Nb$_2$OTe$_2$ (P2$_1$/m, #11) was studied in r²SCAN+rVV10, where its formation energy from the elements equals -1.21 eV/atom.
Within HSE06, BiOI (P3m1) is found to have a calculated bandgap of 2.12 eV. Experiment gives BiOI (P4/nmm) a band gap of 1.78 eV (p-type).
Within r²SCAN+rVV10, Bi$_2$SnMn$_2$La (P4/nmm, #129) is found to have a magnetization M of 0.00 μ_B/atom.
Mn$_4$SiO$_{10}$ (P$\bar{4}$2$_1$m, #113) was studied in r²SCAN+U, where its atomic volume equals 8.9 Å³ per atom.
Within HSE06, lithium indium diselenide (LiInSe$_2$) (R$\bar{3}$m, #166) is found to have an atomic volume of 21.5 Å³ per atom.
MnMgO$_2$ (R$\bar{3}$m, #166) was studied in r²SCAN+U, where its largest local moment equals 4.24 Bohr magnetons, its magnetization equals 0.00 T and its FM stabilisation energy against the most favourable competing order equals -43 meV per magnetic atom.
Within r²SCAN, Mo$_2$YN$_5$ (Pbcn, #60) is found to have a magnetization M of 0.00 μ_B/atom.
TiNaKF$_6$ (P4/nmm, #129) was studied in r²SCAN, where its formation energy from the elements equals -3.50 eV/atom.
A (012) slab of PtRhMn$_2$ (Pmmm, #47) was studied in r²SCAN, where its E$_{vac}$ − E$_F$ equals 4.70 eV.
Cu$_4$Li$_2$Na$_4$SiTe$_7$ (C222$_1$, #20) was studied in r²SCAN, harmonic, where its min ω$_{opt}$(Γ) (r2SCAN, < 0 if imaginary) equals -33 1/cm, its ω$_{max}$(Γ) (r2SCAN, no LO-TO splitting) equals 391 1/cm, its softest cell-doubling zone-boundary phonon in r2SCAN (imaginary frequencies given as negative) equals -33 1/cm, its frequency of the most unstable phonon mode from r2SCAN (negative, or 0 if all modes are stable) equals -33 1/cm and its highest phonon frequency calculated with r2SCAN equals 393 1/cm.
Within r²SCAN, Ga$_2$Mg$_3$O$_4$ (C2/m, #12) is found to have a formation energy from the elements of -2.32 eV/atom.
LaCs$_2$F$_5$ (Cmcm, #63) was studied in PBE0, where its atomic volume equals 23.4 Å³ per atom.
WNbSrTe$_5$ (P2$_1$/m, #11) was studied in r²SCAN, where its D$_{calc}$ equals 6.85 g/cm³, its signed distance to the hull of all other phases (positive above) equals 72 meV atom⁻¹, its cohesive energy of the solid equals 4.13 eV/atom and its density of states at the Fermi level equals 0.38 per eV per atom.
Within r²SCAN, BiRhScLi (F$\bar{4}$3m, #216) is found to have a magnetization M of 0.00 μ_B/atom.
Be$_2$La$_2$GeSi (P$\bar{6}$m2, #187) was studied in r²SCAN, where its D$_{calc}$ equals 5.29 g/cm³, its signed distance to the hull of all other phases (positive above) equals 9 meV atom⁻¹, its cohesive energy of the solid equals 4.65 eV/atom and its density of states at the Fermi level equals 0.48 per eV per atom.
Y2CoTi2N5 (P-1) was studied in r²SCAN, where its formation energy from the elements equals -1.54 eV/atom.